We ran DD-RSH-CAM on Pt incorporated on the Si sublattice (Pt_Si) in zircon-type HfSiO4 and found that its distance from the Pt atom to its nearest neighbour, O (charge +2) is 1.80 Å, its displacement of the Pt atom from the lattice site (charge +2) is 0.43 Å, its distance from the Pt atom to its nearest neighbour, O (charge +1) is 1.82 Å, its displacement of the Pt atom from the lattice site (charge +1) is 0.02 Å, its distance from the Pt atom to its nearest neighbour, O (charge 0) is 1.84 Å and its displacement of the Pt atom from the lattice site (charge 0) is 0.06 Å. When the gas-phase protolysis MoHCp(CO)3 + HI → MoHI(CO)3 + CpH is calculated with transition-state theory with Eckart tunneling on ωB97M-V//ωB97X-D3(BJ) (remark: this method missed its lab check on rates), the log10 of the reaction probability per collision (100 °C, high-pressure limit) is -23.3, the log10 of the reaction probability per collision (200 °C, high-pressure limit) is -19.2, the log10 of the reaction probability per collision (300 °C, high-pressure limit) is -16.6 and the log10 of the reaction probability per collision (400 °C, high-pressure limit) is -14.7. We ran r2SCAN+rVV10 on free-OH-terminated a-SiO2 with 2.8 HCl/nm² adsorbed (rearranged structure) (1.45 nm² slab cell) (remark: a rebuilt layer, which a real surface needn't reach; one patch of a glass that a learned potential made) and found that its mean Bader charge (added H bonded to 1 O) is 0.64 e and its mean H-O bond length (added H bonded to 1 O) is 0.972 Å. When V_O + H near the interface of a-ZrO2 on a-Al2O3 (5.4 Å into the a-ZrO2 from interface 1) is calculated with HSE06 (remark: one site in one model; a metastable level; the passivant doesn't stay bonded at the defect; this method missed its lab check), the transition level above valence band of amorphous ZrO2 (+2/+1) is 2.21 eV. When Zr incorporated on the Al sublattice adjacent to Mg incorporated on the Al sublattice (Zr_Al–Mg_Al) in alpha-Al2O3 (energetically preferred configuration in each charge state) is calculated with r2SCAN (remark: not checked against measurements), the relaxation volume (charge -1, Fermi level at the valence band top) is 16.8 Å³ and the relaxation volume (charge -1, Fermi level at the conduction band bottom) is 8.8 Å³. We ran PBEsol on ZrN (space group No. 225) ((110)[1-10] shear test under a steady hydrostatic tensile preload of 2 GPa, otherwise free to deform, stress and strain zeroed after preloading) (remark: past the first instability in r2SCAN) and found that its true shear stress (at 14% shear strain) is 25.5 GPa, its true shear stress (at 17.5% shear strain) is 26.5 GPa, its true shear stress (at 21% shear strain) is 26.2 GPa and its true shear stress (at 24.5% shear strain) is 24.9 GPa. When a Ge DB (Ge_2Si back-bonded) near SiO2/relaxed Si0.25Ge0.75(001) (0.5 Å into the Si0.25Ge0.75 from interface 2, total charge +1, reaction: Ge-H → bare Ge + H in a nearby bond) is calculated with r2SCAN (remark: one path at one site in one model; the same calculation in HSE06 missed its lab check), the energy of the transition state relative to the neutral passivated site alone and a hole at the valence edge of Si0.25Ge0.75 is 2.74 eV. When the reaction Al(C2H5)(acac)* → Al(acac)* + C2H5* on Al/Cu-terminated θ-CuAl2(101) (acac: acetylacetonate) is calculated with rev-vdW-DF2 (remark: this method missed its lab check), the activation barrier from the adsorbed reactant is 0.91 eV. When W incorporated on the Zr sublattice (W_Zr) in monoclinic ZrO2 (space group No. 14) (charge -1, spin 3/2, about C1 symmetry, nucleus: W with 6 O at 2.03 to 2.23 Å, part of the defect and with the most spin) is calculated with r2SCAN on HSE06 geometries (remark: transition-metal guests' couplings missed their lab check; the orbital term is left out, and may be large; the isotropic part lacks core polarization; in a test radical the isotropic part was over 25% off the all-electron value), the axial ¹⁸³W hyperfine coupling b (A∥ = a + 2b) is 1.22 MHz. When a free-standing HfO2 slab (parent phase: polar orthorhombic Pca21, orientation: (111), cation layers: 6) (polar axis c, with 1 × (OH⁻ added on the positive face and H⁺ added on the negative face), doped with 1 Ti for Hf per 45 Å² cell, dopants in the outermost cation layer at the polarization's positive face) is calculated with r2SCAN+rVV10 (remark: not checked against measurements), the solution energy (taking up rutile TiO2 and giving off monoclinic HfO2) is 0.002 eV per Ti. We ran PBEsol on m-phase Hf0.5Zr0.5O2 (P21/c) containing calcium at 6.25% and tantalum at 12.5% of all cations (0 GPa, Hf13Zr13Ta4Ca2O64 quasirandom supercell, single configuration) (remark: not checked against measurements) and found that its mean optical permittivity is 5.16. When CH3CCH* on Al-terminated D0₂₃ (tI16) ZrAl3(110) is calculated with rev-vdW-DF2, the zero-point energy change on adsorption is 0.04 eV, the net Bader charge on the adsorbate is -2.05 e, the work function change on adsorption (one adsorbate per 1.47 nm²) is -0.19 eV and the highest harmonic wavenumber of the adsorbate is 2969 cm-1. When In-site-doped In2O3 (Ia-3) with [Bi]/([Bi] + [In]) = 1.56% (4.8×10²⁰ cm⁻³) (ordered neutral dopants, site CN = 6 (O neighbors), undoped-host lattice (r2SCAN), site sym. -3, w/o SOC) is calculated with TASK on r2SCAN geometries (remark: not checked against measurements; another form is close in energy, and other methods may prefer it), the calculated mean energy of the impurity band in the gap (above the valence band edge) is 1.09 eV, the calculated bottom of the impurity band in the gap (above the valence band edge) is 1.04 eV, the calculated top of the impurity band in the gap (above the valence band edge) is 1.10 eV, the filling of the impurity band in the gap is 100 %, the share on Bi of the impurity band in the gap is 25 % and the share on Bi's neighbors of the impurity band in the gap is 61 %. We ran PBEsol on r2SCAN geometries on vacancy-assisted Ti migration in NbC (space group No. 225) (substitutional on the Nb site, paired with V_Nb) (remark: not checked against measurements; the ideal crystal is unstable in this method; activation energies built on it missed their lab check) and found that its migration barrier (in all three dimensions) is 5.26 eV and its top of the highest hop in which the guest moves (above the lowest guest-vacancy pair) is 4.58 eV. We ran r2SCAN molecular dynamics on one impact of a neutral 25 eV Ar atom on hydroxylated monoclinic HfO2(-111), with 2.3 terminal OH and 2.3 bridging OH per nm², after adding 3.1 HF per nm² (incident along the normal, on a line that passes 0.31 Å from Hf 2.1 Å below the top and 1.68 Å from O 1.6 Å below the top, slab at 0 K, depths below the host's highest atom, negative above it) (remark: one trajectory, not a mean) and found that its distance from the projectile to its nearest atom (at 39.6 fs) is 2.22 Å, its distance from the projectile to its nearest atom (at 48.6 fs) is 2.88 Å, its distance from the projectile to its nearest atom (at 57.6 fs) is 2.84 Å, its distance from the projectile to its nearest atom (at 66.6 fs) is 2.83 Å, its distance from the projectile to its nearest atom (at 75.6 fs) is 3.07 Å and its distance from the projectile to its nearest atom (at 84.6 fs) is 3.50 Å. When a 5-atom Pd cluster on bare cubic TaN(100), distorted (lowest form found, unreacted with the surface) is calculated with RPBE (remark: the same calculation in r2SCAN+rVV10 missed its lab check; rests on an intact structure that is metastable against reacting with the surface; a soft, vacancy-free slab, unlike the real crystal), the binding energy per atom against isolated adatoms (positive if bound) is 0.50 eV, the energy to detach one atom as an isolated adatom is 1.27 eV, the binding energy per atom against free atoms (positive if bound) is 2.90 eV and the energy to split into adsorbed clusters of 3 and 2 atoms is 1.41 eV. When the reaction CH4* → CH3* + H* on Ru/Si-terminated CsCl-type RuSi(110) precovered with 8.2 CH3 per nm² (slab cell with a surface area of 0.97 nm²) is calculated with harmonic transition-state theory on r2SCAN+rVV10//rev-vdW-DF2 (remark: the same calculation in rev-vdW-DF2 missed its lab check on clean surfaces' barriers; the surface itself rearranges; the layer rearranges into a higher form than its reference, and a lower one may exist; the barrier may be too high, as the path starts above the reactants' lowest state), the log10 of the backward rate constant in s⁻¹ (300 °C, per site at unit coverages) is 10.7. When dissolved Cr in NbSi2 (space group P6222) (rich limits set by the pure elements or spontaneous vacancies, ignoring other compounds) is calculated with r2SCAN (remark: not checked against measurements), the equilibrium activation energy of diffusion as an interstitial, from its most stable site (Nb-rich) is 3.67 eV and the equilibrium activation energy of diffusion as an interstitial, from its most stable site (Si-rich) is 4.75 eV. We ran HSE06 on Ga-vacancy defect near the interface of a pseudomorphically strained Al0.25Ga0.75N epilayer on GaN(0001) (Ga-polar (0001) GaN/Al0.25Ga0.75N interface 1, 4.2 Å into the Al0.25Ga0.75N, site with 4 N bonds) (remark: one site in one model) and found that its net spin moment (charge state -2) is 1 μB, its shortest distance across the vacancy, N-N (charge state -2) is 3.51 Å and its largest Hirshfeld spin of one atom, on N (charge state -2) is 0.74 μB. When an ordered monolayer of the phosphonic acid C11H25O3P (R-PO(OH)2 → RPO3H* + ½ H2, R = undecyl) on bare Au(111) is calculated with BEEF-vdW on rev-vdW-DF2 geometries (remark: this kind of calculation missed its lab check; without the herringbone reconstruction), the packing density with the lowest energy per molecule (out of 3.43, 3.92 and 4.58) is 3.43 molecules/nm². When migration of the F atom deeper into C54-type TiSi2 at its Si-terminated (111) surface (axes a < b < c, 1.5 F atoms/nm², from its most stable site up to 2.15 Å deep to that 2.15 to 4.3 Å deep) is calculated with r2SCAN+rVV10 on rescaled rev-vdW-DF2 geometries (remark: not checked against measurements; the clean surface is partly reconstructed; a lower route may have been missed; not the effective barrier, as the route passes a lower minimum that would trap the atom), the energy of the saddle point relative to the starting site (without zero-point energy) is 0.64 eV. We ran transition-state theory on r2SCAN+rVV10 on one Cl atom on free-standing monolayer 1H-MoS2 with two S vacancies, one in each face and as close as they can be (remark: not checked against measurements; bonds of the sheet break open; rough, by a factor of ten or more; no tunnelling) and found that its log10 of the rate of crossing the barrier through the sheet in s⁻¹ (from where it lands, 25 °C) is -43.5, its log10 of the prefactor for crossing the barrier through the sheet in s⁻¹ (from where it lands, 25 °C) is 12.5, its log10 of the rate of crossing the barrier through the sheet in s⁻¹ (from where it lands, 400 °C) is -12.3 and its log10 of the prefactor for crossing the barrier through the sheet in s⁻¹ (from where it lands, 400 °C) is 12.5. When an O atom (bonded to 1 In and 2 Zn; to 2 In and 2 Zn without the defect; 1.67 Å from the defect) at interstitial H (charge +1; as a hydroxyl; nearest metals In at 2.5 Å, Ga at 2.5 Å, Zn at 2.9 Å, In at 2.9 Å and In at 3.1 Å) in In-Ga-Zn oxide (amorphous, 5:1:3 metal atomic ratio) is calculated with HSE06 on r2SCAN geometries (remark: such values missed their lab check; a learned potential made the glass; includes a lasting rearrangement of the glass; the sign means little, as η is near 1), the quadrupole coupling C_Q of ¹⁷O is 2.49 MHz. We ran PW6B95-D3(BJ)//ωB97X-D3(BJ) on the gas-phase reaction Ir[MeC(NMe)2](CO)2 + O → Ir(CH3NC(CH3)NCH2)(CO)2 + OH (Me-amd: N,N'-dimethylacetamidinate) (remark: the same calculation in ωB97M-V missed its lab check on transition metals' reaction enthalpies) and found that its reaction enthalpy at 298 K is -66.0 kJ/mol. When Sn incorporated on the Ga sublattice adjacent to Fe incorporated on the Ga sublattice (Sn_Ga–Fe_Ga) in GaN (charge +1, spin 5/2, about Cs symmetry, nucleus: N with 2 Ga at 1.96 Å, 1 Fe at 1.99 Å and 1 Sn at 2.04 Å, 1.99 Å from the atom with the most spin) is calculated with r2SCAN on HSE06 geometries, the quadrupole coupling eQVzz/h of ¹⁴N is 1.13 MHz and the net spin on the atom (in its Voronoi cell) is 0.162 electrons. When Zr incorporated on the La sublattice adjacent to F incorporated on the O sublattice (Zr_La–F_O) in hexagonal La2O3 (space group No. 164) (charge -1, spin 1/2, on the O site with 6 La at a mean 2.73 Å, about C1 symmetry, nucleus: O with 4 La at 2.31 to 2.38 Å, 2.38 Å from the atom with the most spin) is calculated with HSE06 (remark: the cell is far too small for this state), the isotropic ¹⁷O hyperfine coupling a is -2.21 MHz, the axial ¹⁷O hyperfine coupling b (A∥ = a + 2b) is -3.75 MHz, the quadrupole coupling eQVzz/h of ¹⁷O is 0.91 MHz, the field-gradient asymmetry η is 0.64, the net spin on the atom (in its Voronoi cell) is 0.073 electrons and the net p spin on the atom (in its PAW sphere) is 0.014 electrons. When cleavage on the (110) plane of SrO (space group Fm-3m) (with a stepped cut in a cell of 5.16 × 7.30 Å) is calculated with r2SCAN (remark: not checked against measurements), the relaxed work of separation (both faces together, for the lowest structure found in r2SCAN) is 1.963 J/m². We ran TASK on r2SCAN geometries on ZnO (P63mc) with P on 2.78% of the Zn sites (1.2×10²¹ cm⁻³) (periodic array of neutral dopants, at the undoped r2SCAN lattice, site symmetry m, no spin-orbit coupling) (remark: the same calculation in HSE06 missed its lab check; another form is close in energy, and other methods may prefer it) and found that its calculated change in the band gap on doping (between the host-like band edges) is 0.154 eV. When a C vacancy adjacent to Mg incorporated on the Si sublattice (V_C–Mg_Si) in 4H-SiC (4H polytype, charge -2, Cs symmetry, local vibrational mode: the highest of 3, mostly of atoms other than the defect's Mg, in a phonon gap) is calculated with r2SCAN, the share of the mode's kinetic energy (on a C 2.10 Å from the defect's Mg, the higher in share of 2 such) is 0.25, the share of the mode's kinetic energy (on a C 2.10 Å from the defect's Mg, the lower in share of 2 such) is 0.17 and the share of the mode's kinetic energy (on a C 2.16 Å from the defect's Mg) is 0.09. We ran r2SCAN ΔSCF on r2SCAN+rVV10 geometries on a surface Ir atom (bonded to O and 9 Ir, and to C of the adsorbate; 1.1 Å below the adsorbate-free surface's top heavy atom) beside intact adsorbed Co(CO)3(NO) on Ir(111) surface with a 1/4 ML (2×2) oxygen overlayer in fcc hollow sites (0.98 nm⁻² coverage) (remark: its lab check passed, but had no case like this; partly dissociated, with a bond stretched by over 18%; at best metastable, as a reacted form is lower) and found that its core-level Ir 4f7/2 binding energy (from the Fermi level, calibrated to one measured line) is 60.82 eV, its core-level Ir 4f7/2 binding-energy shift (relative to the substrate's own line) is 0.01 eV, its initial-state part of the Ir 4f7/2 shift (relative to the substrate's own line) is -0.12 eV and its final-state (screening) part of the Ir 4f7/2 shift (relative to the substrate's own line) is 0.13 eV. When the reaction PH3(g) → PH2* + H* (dissociative adsorption) at two atoms of one trimer (bare As and bare As) on clean InAs(111)B(2×2) slab (in-plane supercell area 1.92 nm²) is calculated with transition-state theory on r2SCAN+rVV10 (remark: this method missed its lab check on barriers), the log10 of the rate of crossing the barrier in s⁻¹ (from the gas at 1 Torr, per free site, 400 °C) is -10.8, the log10 of the rate of crossing the barrier in s⁻¹ (from the gas at 1 Torr, per free site, 550 °C) is -8.1, the log10 of the rate of crossing the barrier in s⁻¹ (from the gas at 1 Torr, per free site, 700 °C) is -6.2, the log10 of the rate constant of crossing the barrier in s⁻¹ (from the adsorbed state, 400 °C) is -3.8, the log10 of the rate constant of crossing the barrier in s⁻¹ (from the adsorbed state, 550 °C) is -0.9 and the log10 of the rate constant of crossing the barrier in s⁻¹ (from the adsorbed state, 700 °C) is 1.2. We ran RPBE-D3(0) on r2SCAN+rVV10 geometries on a single N2 molecule on freestanding single-layer 1H-MoS2 with a V_MoS6 vacancy complex (one Mo and all six neighbouring S removed) (transition-state structure for through-plane transport) (remark: the gas bonds to the opening on its way, and may stay there; the molecule can also react with the sheet) and found that its net spin moment is 6 μB.